Simulation summary

| crystal | symmetry | system | theory | result |
|---|---|---|---|---|
| ZnCu₁₀ | C2/m | - | r2SCAN meta-GGA | energy of formation -0.03 eV per atom |
| SrSb2F12 | P-1 | 121Sb Mössbauer spectrum | r2SCAN+rVV10 | isomer shift against InSb (Sb) 9.85 mm/s; quadrupole coupling (Sb) -1.56 mm/s; field gradient Vzz (Sb) 3.56 ×10²¹ V/m²; field gradient's asymmetry (Sb) 0.61 |
| Cu₆MgY₁₂ | Im3̄ | - | r2SCAN meta-GGA | mean Bader charge (Mg) -1.90 e; mean Bader charge (Cu) -1.84 e |
| Al₃Au₂Mg₂ | C2/m | - | r2SCAN meta-GGA | nearest neighbours (Au–Al) 2.54 Å; nearest neighbours (Mg–Au) 2.80 Å |